DFT results

At the r2SCAN level, BaAg7F12 (space group Im-3) shows a fluorine site moment of 0.10 Bohr magnetons. According to r2SCAN, RhYGe₂ (space group Immm, No. 71) has a germanium 4p occupation number per atom of 2.8 and a centre of gravity of the occupied Ge 4p states with respect to the Fermi energy of -3.20 eV. According to r²SCAN+rVV10, OsTl₂Cl₄F₂ (space group C2/m, No. 12) has a magnetic moment of 0.00 μ_B/atom. At the r2SCAN level, Y3Mg2Cu7 (space group R-3m) shows an average net Bader charge per Y atom of 1.52 e, an average net Bader charge per Mg atom of 1.45 e and an average net Bader charge per Cu atom of -1.06 e. According to r²SCAN+U+rVV10, Cs2CaCrBr6 (space group C2/m) has a formation energy of -1.84 eV atom⁻¹. According to r2SCAN, TaHfB₄ (space group Immm, No. 71) has an interband ε_2 at 3 eV of 10 and an interband ε_2 at 5 eV of 9.5. According to r²SCAN+rVV10, InCs₃O₃ (space group P2₁/c, No. 14) has a m_e* along b of 0.38 m0, an effective electron mass at 6° to the ab-plane normal of 0.40 m0 and an effective mass of electrons at an angle of 6° to the crystallographic a axis of 0.44 m0. At the r2SCAN level, Au4ZnGa2 (space group R-3m) shows a D(E_F) with spin-orbit interaction of 0.27 per eV per atom. According to r²SCAN+rVV10, KCd₃Cl₇·4H₂O (space group P2₁/m, No. 11) has a m_e* along b of 0.41 m0, an effective mass of electrons at an angle of 18° to the crystallographic a axis of 0.42 m0 and an effective electron mass at 18° to the ab-plane normal of 0.50 m0. According to r2SCAN, RhCo₂Ta₂ (space group P4/mbm, No. 127) has a largest sphere-integrated spin magnetic moment of 0.56 Bohr magnetons, an average spin splitting in the highest 1 eV of occupied states of 0.047 eV, a splitting between spin-up and spin-down bands averaged over the bottom 1 eV of empty states of 0.068 eV and a maximum spin polarisation of the current of 26 %. According to r2SCAN, ordered CaMg₀.₅Zn₁.₅Ge₂ (space group P4̄m2, No. 115) (remark: metallic, and in good metals electrons carry most of the heat) has a ratio of bulk to shear moduli (K/G) of 2.05, a longitudinal wave velocity of 4.66 km s⁻¹, a speed of sound (transverse waves) of 2.54 km s⁻¹, a mean sound speed of 2.83 km s⁻¹, a θ_D of 311 K and an amorphous limit of the lattice thermal conductivity of 0.74 W m⁻¹ K⁻¹. According to r²SCAN+rVV10 shifted to the HSE06 gap, ZrCs₂Br₂F₄ (space group I4/mmm, No. 139) has an ordinary index n_o at 589 nm (E ⊥ c) of 1.64 and a c-axis refractive index at 589 nm of 1.75. At the r²SCAN+rVV10 level, La₆AsP₃S₂ (space group C2/m, No. 12) shows an interband ε_2 at 0.5 eV of 1.6, an interband ε_2 at 0.75 eV of 0.68, an interband ε_2 at 1 eV of 0.40, an interband ε_2 at 1.25 eV of 0.39, an interband ε_2 at 1.5 eV of 0.64 and an interband ε_2 at 2 eV of 3.5. At the r²SCAN+U level, LaBiMn2O6 (space group Pmc21) shows a modulus of the Mn atomic spin moment with SO coupling of 3.37 Bohr magnetons and a total spin moment M_spin with spin–orbit coupling (SOC) of 7.99 μB per formula unit. At the r2SCAN level, ScY₃Ca₃S₈ (space group R3̄m, No. 166) shows an average net Bader charge per Ca atom of 1.47 e, an average net Bader charge per Y atom of 1.91 e, an average net Bader charge per Sc atom of 1.82 e and an average net Bader charge per S atom of -1.50 e. At the r2SCAN level, GaIrMn (space group P6̄2m, No. 189) shows a bulk resistivity times mean free path along the axis where the product is largest of 34.0 ×10⁻¹⁶ Ω m².